1. rhombohedral ordered Si$_{0.5}$Ge$_{0.5}$ (R-3m, No. 166), +0.75% biaxial strain in the (0001) plane: LAK hole eff. mass (directional harmonic avg.) 0.145 m_0
2. rhombohedral AlGaO$_{3}$ (R3m, No. 160), +0.8% biaxial strain in the (11-20) plane: WC hole eff. mass (directional harmonic avg.) 0.758 m_0
3. CdZn2In2O6 (R3m), -1.6% biaxial strain in the (11-20) plane: DFT (PBE) hole eff. mass (directional harmonic avg.) 1.153 m_0
4. orthorhombic Sr$_{6}$CGeO$_{2}$ (Imm2, No. 44): BLYP+D3(BJ) hole eff. mass (directional harmonic avg.) 0.504 m_0
5. NaMg4LaSb4 (P2/m), on the lattice of NaMg4LaBi4: PBEsol+D3(BJ) hole eff. mass (directional harmonic avg.) 0.237 m_0
6. K2ZnH2Br2 (P4/mmm): AM05+U hole eff. mass (directional harmonic avg.) 0.815 m_0
7. monoclinic SnCdGe$_{2}$O$_{7}$ (C2, No. 5): DFT-LDA hole eff. mass (directional harmonic avg.) 2.551 m_0
8. Li2SnWO6 (P4/m), at 5 GPa: DFT (PBEsol) hole eff. mass (directional harmonic avg.) 1.716 m_0
9. SrLaGaO4 (I4mm), +1.5% biaxial strain in the (110) plane: DFT (PBEsol) (remark: doubtful) hole eff. mass (directional harmonic avg.) 1.252 m_0
10. PbF2 (P41212): DFT (PBE) (remark: doubtful) hole eff. mass (directional harmonic avg.) 3.076 m_0
11. monoclinic ZrO2 (P21/c), +2% uniaxial strain along [001], other dimensions held: DFT (PBEsol) (remark: doubtful) hole eff. mass (directional harmonic avg.) 2.696 m_0, strain energy 3.342 meV/atom
12. Nb3N5 (Cmcm): revPBE hole eff. mass (directional harmonic avg.) 0.557 m_0
13. WMo3S8 (Pmm2), +1% biaxial strain in the (010) plane: PBE+D3(BJ) hole eff. mass (directional harmonic avg.) 0.660 m_0, strain energy 3.034 meV/atom, average in-plane normal stress (+ tensile, − compressive) 2.870 GPa
14. tetragonal ordered SrHf$_{0.5}$Ti$_{0.5}$O$_{3}$ (P4/mmm, No. 123), -1.5% uniaxial strain along [100]: DFT (PBEsol) (remark: doubtful) hole eff. mass (directional harmonic avg.) 1.192 m_0
15. LuGaYN3 (Imm2), at 12 GPa: DFT (PBE) (remark: doubtful) hole eff. mass (directional harmonic avg.) 0.477 m_0
16. orthorhombic GeZr$_{2}$O$_{6}$ (C222, No. 21): DFT (PBE) (remark: doubtful) hole eff. mass (directional harmonic avg.) 3.243 m_0
17. rhombohedral AlInO$_{3}$ (R32, No. 155), +2.25% uniaxial strain along [0001], other dimensions held: r2SCAN meta-GGA (remark: doubtful) hole eff. mass (directional harmonic avg.) 1.763 m_0
18. rhombohedral ordered PbZr$_{0.5}$Ti$_{0.5}$O$_{3}$ (R3m, No. 160), +1% biaxial strain in the (0001) plane, other dimensions held: mBJ hole eff. mass (directional harmonic avg.) 0.783 m_0
19. trigonal ordered MoS$_{1.25}$Se$_{0.75}$ (P3m1, No. 156): GFN1-xTB (tight binding) (remark: doubtful: it relaxed to a cell whose proportions differ from the given one's by over 8%) hole eff. mass (directional harmonic avg.) 1.111 m_0
20. cubic NbBiK$_{2}$O$_{6}$ (Fm-3m, No. 225): r2SCAN meta-GGA (remark: doubtful) hole eff. mass (directional harmonic avg.) 1.509 m_0
21. monoclinic ordered Sc$_{0.5}$In$_{0.5}$N (C2/m, No. 12), -1.5% biaxial strain in the (001) plane: DFT (PBEsol) hole eff. mass (directional harmonic avg.) 0.528 m_0, strain energy 6.476 meV/atom, average in-plane normal stress (+ tensile, − compressive) -6.001 GPa
22. TlGa2P3 (I-4m2): WC (remark: doubtful: the gap is so narrow that the bands may be inverted) hole eff. mass (directional harmonic avg.) 0.055 m_0
23. tetragonal Al$_{2}$LuLaO$_{6}$ (I-42m, No. 121), +2% uniaxial strain along [110]: r2SCAN+rVV10 (remark: doubtful) hole eff. mass (directional harmonic avg.) 3.057 m_0
24. orthorhombic PbTlI$_{3}$ (Cmcm, No. 63), +4.5% shear strain between [001] and [100]: DFT-LDA hole eff. mass (directional harmonic avg.) 0.772 m_0
25. tetragonal Sc$_{2}$HgS$_{4}$ (P-42m, No. 111): DFT (PBE) hole eff. mass (directional harmonic avg.) 1.531 m_0, Voigt–Reuss–Hill shear modulus 10.32 GPa, E$_{VRH}$ 27.44 GPa, stiffness matrix element C11 37.92 GPa, stiffness matrix element C12 26.64 GPa
26. Hf3S5Se, sheet, +0.75% biaxial strain in its plane: RPBE hole eff. mass (directional harmonic avg.) 0.270 m_0, strain energy 0.815 meV/atom, avg. in-plane σ$_{2D}$ (tension > 0) 0.655 N/m
27. Rb4Pd3Ni3S8 (C2), +1% biaxial strain in the (001) plane: r2SCAN meta-GGA hole eff. mass (directional harmonic avg.) 2.622 m_0, strain energy 0.569 meV/atom, average in-plane normal stress (+ tensile, − compressive) 0.379 GPa
28. monoclinic HgCd$_{3}$Mg$_{2}$Te$_{6}$ (Cm, No. 8): r2SCAN+D3(BJ) hole eff. mass (directional harmonic avg.) 0.280 m_0
29. orthorhombic ordered In$_{0.5}$Al$_{0.5}$As$_{0.5}$P$_{0.5}$ (Pmm2, No. 25), on the lattice of InGaAsP: DFT (PBE) hole eff. mass (directional harmonic avg.) 0.159 m_0
30. w-BN (P6$_{3}$mc, No. 186), -1.2% uniaxial strain along [1-100]: DFT (PBEsol) hole eff. mass (directional harmonic avg.) 0.686 m_0
31. orthorhombic ordered MoS$_{1.5}$Te$_{0.5}$ (Imm2, No. 44), at 2 GPa: vdW-DF-cx hole eff. mass (directional harmonic avg.) 2.329 m_0
32. orthorhombic ordered GeHf$_{0.5}$Ti$_{0.5}$O$_{3}$ (Pmm2, No. 25): DFT (PBE) (remark: doubtful) hole eff. mass (directional harmonic avg.) 0.709 m_0